Hf$_{0.5}$Zr$_{0.5}$O$_2$ in the tetragonal P42/nmc structure with Y replacing 6.25% of the cations, charge-balanced by vacancies on 1.56% of the O sites, coherent with the (001) plane of the polar phase at -1% biaxial strain, in its own most stable orientation, one SQS supercell (Hf$_{15}$Zr$_{15}$Y$_2$O$_{63}$)
functional: r2SCAN+rVV10
effective coordination number of O: 3.4
mean bond length of O: 2.151 Å

an isolated pair of neutral Sc and Re atoms, lowest electronic state found
functional: scalar-relativistic r2SCAN
energy of the next electron configuration found above the lowest (0.3 Å apart): 0.44 eV
energy of the next electron configuration found above the lowest (1.4 Å apart): 0.84 eV
energy of the next electron configuration found above the lowest (1.5 Å apart): 0.14 eV
energy of the next electron configuration found above the lowest (1.6 Å apart): 0.49 eV
energy of the next electron configuration found above the lowest (1.8 Å apart): 0.21 eV
energy of the next electron configuration found above the lowest (2 Å apart): 0.57 eV

gas-phase dissociation Mo(PhEt)(CO)2 → Mo(PhEt)(CO) + CO, PhEt: ethylbenzene
functional: PBE0-D3(BJ)//ωB97X-D3(BJ)
remark: not checked against measurements
bond dissociation energy at 0 K: 2.24 eV

Re2Al (space group I4/mmm), 0.2 at.% excess Al
functional: r2SCAN + dilute-defect thermodynamics
remark: this method missed its lab check on diffusion in compounds; the path's top is no true saddle, so the barrier is a little low
effective activation energy at 300 °C of diffusion by the Re vacancy, formation plus migration (in the basal plane): 4.38 eV